First-principles data

Within r2SCAN, ordered PdSe0.75S1.25 (R3) is found to have a DOS within ~0.4 eV of EF of 0.564 states/eV per atom.

Within revTPSS, a (101) slab of InTe (indium(II) telluride) (I4/mcm) (d_slab = 10.8 Å) (remark: doubtful: it includes the strain energy of another functional's geometry) is found to have a surface energy γ of 0.39 J/m^2.

The (11-20) surface of InGaSb2 (P3m1) (4.5 Å film) was studied in PBEsol, where its surface energy γ equals 0.37 J/m^2.

Within r2SCAN, the (010) surface of Ta2CSe (Imm2) (9.7 Å film) (remark: doubtful: it includes the strain energy of another functional's geometry) is found to have a surface energy γ of 2.17 J/m^2.

The point defect Co_Al (q = 0) (next to 6 Al, 4 Co and 4 Ir) in IrCoCuAl3 (P4mm) (24-atom supercell, elemental reference states) was studied in PBEsol, where its ΔEf equals 2.04 eV.

Within PW91, the (001) surface of OsO2 (P42/mnm) (8.0 Å film) is found to have a calculated energy gap of 0.00 eV.

A (100) slab of BaIn2SiGe (I4mm) (d_slab = 9.2 Å) was studied in r2SCAN (remark: doubtful: it includes the strain energy of another functional's geometry), where its surface energy γ equals 0.44 J/m^2.

Within r2SCAN, the (100) surface of ThGeO4 (I41/amd) (10.9 Å film) is found to have a surface energy γ of 0.86 J/m^2.

Within vdW-DF, the point defect Cd_Hg in CaHgBi (F-43m) (1 out of 8) (remark: doubtful: it includes the strain energy of another functional's geometry) is found to have a substitution energy E_sub of 0.18 eV.

The point defect Vac_Te (q = 0) (site 1 of 3) in ordered MoS0.5Te1.5 (P3m1) (24-atom simulation cell) was studied in rVV10, where its average nearest-neighbor outward relaxation at the defect site equals -0.113 angstrom and its maximum host-atom displacement Δr_max equals 0.142 angstrom.

Within PBE, a (001) slab of B1 cadmium(II) selenide (d_slab = 8.6 Å) is found to have an average nearest-neighbor distance of 2.819 angstrom, a slab thickness d between the centres of the outermost atoms of 5.817 angstrom and a shortest interatomic distance of 2.765 angstrom.

A 2D slab of BiSbSeTe2 was studied in LDA (remark: doubtful), where its conduction band minimum below the vacuum level equals 4.88 eV.